Computed values

We ran PBE0-D3(BJ)//ωB97X-D3(BJ) on the gas-phase dissociative electron attachment e⁻ + AsMe2(SMe) → AsMe2⁻ + SMe (remark: not checked against measurements) and found that its minimum energy thermochemically required for the reaction at 0 K is 2.02 eV. We ran HSE06//r2SCAN+rVV10 on a restructured amorphous SiO2 surface bearing OH groups following uptake of 2.8 HCl per nm² (1.45 nm² cell) (remark: a rebuilt layer, which a real surface needn't reach; one patch of a glass that a learned potential made) and found that its Ev of the slab's upper half relative to E_vac is -8.71 eV and its E_CBM − E_vac for the slab's top half is -2.04 eV. We ran collision-limit rate theory on r2SCAN-D4//ωB97X-D3(BJ) on the gas-phase ligand exchange Al(CH3)2Cl + Al(CH3)2Cl → Al(CH3)Cl2 + Al(CH3)3 (remark: not checked against measurements; no saddle was found, and the real rate may be far lower) and found that its log10 rate constant (upper bound, cm3 molecule-1 s-1, 100 °C, high-P limit) is -12.4, its log10 rate constant (upper bound, cm3 molecule-1 s-1, 200 °C, high-P limit) is -11.8, its log10 rate constant (upper bound, cm3 molecule-1 s-1, 300 °C, high-P limit) is -11.4 and its log10 rate constant (upper bound, cm3 molecule-1 s-1, 400 °C, high-P limit) is -11.2. When an O atom (bonded to 2 Ga and 1 Zn at 1.79 to 2.01 Å) in amorphous InGaZnO4 (cooled at 270 K/ps) (defect-free, quenched sample 2) is calculated with r2SCAN (remark: such values missed their lab check; a learned potential made the glass; the sign means little, as η is near 1), the NQCC C_Q for ¹⁷O is 5.03 MHz and the EFG asymmetry parameter η is 0.97.